Simulation summary

| compound | symmetry | system | expt. | method | formation energy [eV per atom] |
|---|---|---|---|---|---|
| NbS₂ | R3m, rhombohedral | - | NbS2 (phase not stated): formation enthalpy -356 kJ/mol (298.15 K) | DFT (r2SCAN) | -1.19 |
| Os₃Ge₇ | Im3̄m, cubic | - | - | DFT (r2SCAN) | 0.01 |
| Ra₂YBiO₆ | Fm3̄m, cubic | - | - | DFT (r2SCAN) | -2.62 |
| NaRaF₃ | I4/mcm, tetragonal | - | - | r2SCAN+rVV10 | -3.64 |
| Pb₃O₂(CO₃) | Pna2₁, orthorhombic | - | Pb3O2(CO3) (Pnma): formation enthalpy -273 kcal/mol (298 K) | r2SCAN+rVV10 | -1.42 |
| Li₄CuAs₂ | R3m, rhombohedral | - | - | DFT (r2SCAN) | -0.62 |
| Na2MgIn3 | P4/mmm | - | - | DFT (PBE) | -0.12 |
| Li2PdH2 | I4/mmm | - | - | DFT (r2SCAN) | -0.46 |
| Ag₂BeCl₆ | C222, orthorhombic | - | - | r2SCAN+rVV10 | -0.91 |
| Sc₂Nb₆C₇ | P4₃32, cubic | NSP calculation | - | DFT (r2SCAN) | -0.77 |
| ZrSiH | Cmcm, orthorhombic | - | - | DFT (r2SCAN) | -0.54 |
| GaGeSbO₆ | P312, trigonal | - | - | hybrid DFT (HSE06) | -1.56 |